Formula  Space group  System  Theory  Remark  Result
baddeleyite-type hafnium oxide  -  Cr-on-Hf substitution, charge 0, spin 1, about C1 symmetry, nucleus: O with 3 Hf at 2.06 to 2.12 Å, 2.76 Å from the atom with the most spin  r2SCAN on HSE06 geometries  in a test radical the isotropic part was over 25% off the all-electron value  isotropic ¹⁷O hyperfine coupling a -3.34 MHz; axial ¹⁷O hyperfine coupling b (A∥ = a + 2b) -1.31 MHz
α-alumina  R-3c  Si-on-Al substitution adjacent to a vacant O site, charge -2, spin 1/2, about C1 symmetry, nucleus: O with 4 Al at 1.87 to 1.94 Å, 3.36 Å from the atom with the most spin  PBEsol on HSE06 geometries  -  isotropic ¹⁷O hyperfine coupling a -18.8 MHz; axial ¹⁷O hyperfine coupling b (A∥ = a + 2b) -2.23 MHz; net spin on the atom (in its Voronoi cell) 0.021 electrons
MgO  Fm-3m  interstitial O, charge +1, spin 1/2, about C2h symmetry, nucleus: O with 6 Mg at 2.09 to 2.17 Å, 2.43 Å from the atom with the most spin, mean of 2 alike  r2SCAN on HSE06 geometries  in a test radical the isotropic part was over 25% off the all-electron value  isotropic ¹⁷O hyperfine coupling a -9.34 MHz; axial ¹⁷O hyperfine coupling b (A∥ = a + 2b) -9.47 MHz
quartz (silica)  P3₂21  vacant Si site, charge -1, spin 1/2, about C1 symmetry, nucleus: O with 1 Si at 1.64 Å, with the most spin  DD-PBE0 on HSE06 geometries  this charge is never the stable one  isotropic ¹⁷O hyperfine coupling a -49.4 MHz; axial ¹⁷O hyperfine coupling b (A∥ = a + 2b) -137 MHz; quadrupole coupling eQVzz/h of ¹⁷O -15.6 MHz; net spin on the atom (in its Voronoi cell) 0.936 electrons
monoclinic gallium oxide  -  Ni-on-Ga substitution, charge -1, spin 1, on the Ga site with 6 O at a mean 2.00 Å, about Cs symmetry, nucleus: O with 2 Ga at 1.80 to 1.90 Å and 1 Ni at 2.03 Å, 2.03 Å from the atom with the most spin, mean of 2 alike  r2SCAN on HSE06 geometries  in a test radical the isotropic part was over 25% off the all-electron value  isotropic ¹⁷O hyperfine coupling a -25.3 MHz; axial ¹⁷O hyperfine coupling b (A∥ = a + 2b) -5.14 MHz
IGZO (InGaZnO₄)  P2/m  N-on-O substitution adjacent to a vacant In site, Ga and Zn ordered in rows, charge 0, spin 1, on the In site with 6 O at a mean 2.19 Å and the O site with 1 Ga and 3 In at a mean 2.15 Å, about C1 symmetry, nucleus: O with 2 Ga at 1.87 to 2.19 Å and 2 Zn at 1.95 to 1.97 Å, 3.06 Å from the atom with the most spin  HSE06  -  isotropic ¹⁷O hyperfine coupling a -5.75 MHz; axial ¹⁷O hyperfine coupling b (A∥ = a + 2b) -1.74 MHz; net spin on the atom (in its Voronoi cell) 0.020 electrons; net s spin on the atom (in its PAW sphere) 0.001 electrons; net p spin on the atom (in its PAW sphere) 0.016 electrons
bixbyite In2O3  Ia-3  Ru on In's site, charge +2, spin 3/2, on the In site with 6 O at a mean 2.18 Å, about S6 symmetry, nucleus: O with 4 In at 2.10 to 2.26 Å, 4.04 Å from the atom with the most spin, mean of 6 alike  PBEsol on HSE06 geometries  -  isotropic ¹⁷O hyperfine coupling a -2.56 MHz; axial ¹⁷O hyperfine coupling b (A∥ = a + 2b) -0.92 MHz; quadrupole coupling eQVzz/h of ¹⁷O -1.55 MHz; net spin on the atom (in its Voronoi cell) 0.033 electrons
monoclinic zirconia  -  C-on-O substitution, charge +2, spin 1, on the O site with 3 Zr at a mean 2.09 Å, about C1 symmetry, nucleus: O with 4 Zr at 2.15 to 2.28 Å, 2.67 Å from the atom with the most spin  r2SCAN on HSE06 geometries  this charge is never the stable one; the ground state is unsure; in a test radical the isotropic part was over 25% off the all-electron value  isotropic ¹⁷O hyperfine coupling a -7.86 MHz; axial ¹⁷O hyperfine coupling b (A∥ = a + 2b) -2.53 MHz
hafnium silicate (HfSiO₄)  I4₁/amd  vacant O site adjacent to a vacant O site, charge +1, spin 1/2, about C2v symmetry, nucleus: O with 1 Si at 1.63 Å and 2 Hf at 2.14 to 2.22 Å, 3.51 Å from the atom with the most spin, mean of 4 alike  HSE06  -  isotropic ¹⁷O hyperfine coupling a -4.10 MHz; axial ¹⁷O hyperfine coupling b (A∥ = a + 2b) -1.62 MHz; quadrupole coupling eQVzz/h of ¹⁷O -2.53 MHz; field-gradient asymmetry η 0.84; net spin on the atom (in its Voronoi cell) 0.020 electrons; net s spin on the atom (in its PAW sphere) 0.001 electrons
B4 zinc oxide  -  P-on-O substitution, charge 0, spin 1/2, about C1 symmetry, nucleus: O with 4 Zn at 1.96 to 1.98 Å, 3.3 Å from the atom with the most spin  PBEsol on HSE06 geometries  -  isotropic ¹⁷O hyperfine coupling a -8.21 MHz; axial ¹⁷O hyperfine coupling b (A∥ = a + 2b) -5.20 MHz; quadrupole coupling eQVzz/h of ¹⁷O -0.71 MHz; net spin on the atom (in its Voronoi cell) 0.032 electrons
HZO (HfZrO₄)  Pc  Cu-on-Hf substitution, polar orthorhombic phase, Hf and Zr in alternate (001) planes, charge 0, spin 3/2, about C1 symmetry, nucleus: O with 1 Cu at 2.05 Å, 2 Zr at 2.13 to 2.33 Å and 1 Hf at 2.24 Å, 2.05 Å from the atom with the most spin  DD-PBE0 on HSE06 geometries  a lower, rearranged state exists  isotropic ¹⁷O hyperfine coupling a -15.8 MHz; axial ¹⁷O hyperfine coupling b (A∥ = a + 2b) -8.29 MHz; quadrupole coupling eQVzz/h of ¹⁷O -3.21 MHz; net spin on the atom (in its Voronoi cell) 0.143 electrons